Computed values

At the HSE06 hybrid DFT level, AlAu2Hf (space group P63/mmc) shows a density of states within about 0.2 eV of the Fermi level of 0.321 states/eV per atom.
According to WC, Al4Nb2La (space group I4/mmm) has a density of states within about 0.2 eV of the Fermi level of 0.823 states/eV per atom.
According to HSE06 hybrid DFT, VTi3Si4 (space group Pmmm) has a density of states within about 0.2 eV of the Fermi level of 0.417 states/eV per atom.
According to HSE12s, Ga2Al2PBi3 (space group R3m) has a density of states within about 0.2 eV of the Fermi level of 0.052 states/eV per atom.
According to r2SCAN+rVV10, NiTaSi (space group F-43m) ((001) biaxial strain, ε_∥ = +2%, ε_⊥ = 0) has a density of states within about 0.2 eV of the Fermi level of 0.713 states/eV per atom, a mean Fermi velocity of 3.883 10⁵ m/s, a Drude plasma energy (mean over directions) of 4.602 eV, a Drude plasma energy (in the basal plane) of 4.585 eV, a Drude plasma energy (along c) of 4.635 eV and a resistivity times mean free path, ρλ (mean over directions) of 9.760 10⁻¹⁶ Ω m².
At the optB88-vdW level, AgAuY (space group Cmcm) shows a density of states within about 0.2 eV of the Fermi level of 0.647 states/eV per atom.
According to r2SCAN meta-GGA, MoSi2-type Ti2Pd (space group I4/mmm) (-1.5% uniaxial strain along [100]) has a density of states within about 0.2 eV of the Fermi level of 0.602 states/eV per atom, a mean Fermi velocity of 4.332 10⁵ m/s, an energy relative to the unstrained cell of 1.835 meV/atom and a uniaxial stress, positive in tension of -2.363 GPa.
At the PBEsol+SOC level, TaMgN2 (space group R-3m) shows a density of states within about 0.2 eV of the Fermi level of 0.270 states/eV per atom and a mean Fermi velocity of 6.481 10⁵ m/s.
According to DFT-LDA, Mo3TiN4 (space group P-6m2) has a density of states within about 0.2 eV of the Fermi level of 0.450 states/eV per atom.
According to rev-vdW-DF2, Ti2CN (space group Pmma) has a density of states within about 0.2 eV of the Fermi level of 0.438 states/eV per atom.
According to optB86b-vdW, Pt2ZrMgSr (space group I-4m2) (lattice fixed to that of SrMgTiPt2) has a density of states within about 0.2 eV of the Fermi level of 0.815 states/eV per atom.
According to TM, β-WB (space group Cmcm) has a density of states within about 0.2 eV of the Fermi level of 0.396 states/eV per atom and a mean Fermi velocity of 6.678 10⁵ m/s.